Simulation summary

When Bi2 Cl1 O4 Sm1 (P4/mmm, #123) is calculated with DFT-PBEsol, the formation energy per atom is -2.0 eV per atom.